DFT results

HSE06 gives Ca2MnCrN4 (space group Pmmn) an optical dielectric constant of 7.98, a refractive index (RI) of 2.82, a n_max − n_min of 0.480, a below-bandgap Fresnel reflectance of 0.228 and an optical polarizability of 17.7 Å³ per formula unit.

r2SCAN+rVV10 predicts that MgCdTeSe (space group R3m) has an rms atomic displacement of magnesium per Cartesian direction at 0 K of 0.063 Å, an rms atomic displacement of cadmium per Cartesian direction at 0 K of 0.048 Å, an rms atomic displacement of tellurium per Cartesian direction at 0 K of 0.043 Å and an rms atomic displacement of selenium per Cartesian direction at 0 K of 0.047 Å.

r2SCAN predicts that Sr2Pb2EuCu3O8 (space group P4/mmm) has a minimum copper–oxygen bond distance d_min of 1.84 Å, a minimum lead–oxygen bond distance d_min of 2.15 Å, a minimum europium–oxygen bond distance d_min of 2.44 Å and a minimum strontium–oxygen bond distance d_min of 2.57 Å.

r2SCAN gives SrNb4O11 (space group P6322) a V/N of 13.2 A^3/atom.

r2SCAN predicts that the yttrium magnesium tin oxide Y2MgSnO6 (space group R3) (remark: signs depend on the cell's orientation) has a piezoelectric coefficient d11 of -0.1 pC/N, a piezoelectric coefficient d14 of 0.8 pC/N, a piezoelectric coefficient d15 of 4.1 pC/N, a piezoelectric coefficient d22 of -0.4 pC/N, a piezoelectric coefficient d31 of -0.7 pC/N and a piezoelectric coefficient d33 of 13.0 pC/N.

r2SCAN+rVV10 predicts that Sr3In2As4 (space group Pnnm) (at 600 K) has a wavenumber below which vibrational modes carry 50% of the heat current of 39 1/cm and a wavenumber below which vibrational modes carry 90% of the heat current of 110 1/cm.

r2SCAN predicts that the N 1s photoelectron line of zirconium titanium nitride ZrTi7N8 (space group Fm-3m) (reference: TiN, in space group 225) has an EB referred to the Fermi level of 397.18 eV, a core-level binding energy shift of 0.01 eV, an initial-state contribution to the core-level shift of -0.01 eV and a final-state relaxation component of ΔBE of 0.02 eV.

r2SCAN+rVV10 gives the barium manganese zirconium selenide Ba2MnZrSe5 (space group Cmc2_1) an rms atomic displacement of barium per Cartesian direction at 0 K of 0.041 Å, an rms atomic displacement of manganese per Cartesian direction at 0 K of 0.052 Å, an rms atomic displacement of zirconium per Cartesian direction at 0 K of 0.043 Å and an rms atomic displacement of selenium per Cartesian direction at 0 K of 0.045 Å.

r2SCAN predicts that the potassium bismuth oxide KBiO2 (space group C2/c) has an optical dielectric constant of 3.94, a phonon contribution to the static permittivity of 8.51, a refractive index (RI) of 1.99, a n_max − n_min of 0.311, a below-bandgap Fresnel reflectance of 0.109 and an optical polarizability of 9.04 Å³ per formula unit.

r2SCAN + spin-orbit coupling gives the silver scandium hafnium sulfide AgScHfS4 (space group Imma) (remark: The undoped crystal's own electrons and holes change the coefficient by 10 μV/K or more up to 10¹⁸ per cm³ at 900 K, and the second set's often at heavier doping and lower temperature too. Those values hang on the gap, and on giving electrons and holes the same relaxation time. r2SCAN usually makes a gap too narrow. HSE06 gives these bands a gap of 1.55 eV) an intrinsic S at T = 600 K (DOS scattering model) of -486 uV/K and an intrinsic S at T = 900 K (DOS scattering model) of -312 uV/K.

HSE06 + spin-orbit coupling predicts that Ag2ZnGeSe4 (space group I-4) has a S_undoped(900 K) of -492 uV/K.

r2SCAN + spin-orbit coupling gives electrons in Hg4Te3S (space group P-4m2) (remark: The undoped crystal's own electrons and holes change the coefficient by 10 μV/K or more up to 10¹⁸ per cm³ at 300 K, up to 10¹⁹ at 600 K and up to 10¹⁹ at 900 K, and the second set's often at heavier doping and lower temperature too. Those values hang on the gap, and on giving electrons and holes the same relaxation time. r2SCAN usually makes a gap too narrow. HSE06 gives these bands a gap of 0.02 eV) a Seebeck coefficient (1e+18 cm⁻³ doping, 300 K) of -80 uV/K, a Seebeck coefficient (1e+19 cm⁻³ doping, 300 K) of -87 uV/K and a Seebeck coefficient (1e+20 cm⁻³ doping, 300 K) of -25 uV/K.

r2SCAN predicts that SrGe7P12 (space group R-3) has a maximum phonon frequency of 444 1/cm, a mean phonon frequency of 242 1/cm, a Debye temperature from the first moment of the phonon density of states of 465 K, a largest gap in the phonon spectrum of 33 1/cm, a vibrational zero-point energy of 45.0 meV/atom and a mass-specific isochoric heat capacity at 298 K of 0.451 J/g·K.

r2SCAN+U predicts that CuCoF7 (space group Imma) has an rms atomic displacement of copper per Cartesian direction at 0 K of 0.039 Å, an rms atomic displacement of cobalt per Cartesian direction at 0 K of 0.042 Å and an rms atomic displacement of fluorine per Cartesian direction at 0 K of 0.067 Å.

r2SCAN gives the barium magnesium arsenide BaMg5As4 (space group P-3m1) a vib. free energy (50 K) of 32 meV/atom, a vib. free energy (100 K) of 28 meV/atom, a vib. free energy (200 K) of 10 meV/atom, a vib. free energy (298 K) of -19 meV/atom, a vib. free energy (600 K) of -152 meV/atom and a vib. free energy (1000 K) of -386 meV/atom.

r2SCAN + spin-orbit coupling predicts that hole-type charge carriers in C8H10K2N2Zn (space group C2/c) has a (S²σ/τ)_max at T = 300 K of 6.1 ×10¹⁰ W/(m K² s), a (S²σ/τ)_max at T = 600 K of 7.9 ×10¹⁰ W/(m K² s) and a (S²σ/τ)_max at T = 900 K of 8.4 ×10¹⁰ W/(m K² s).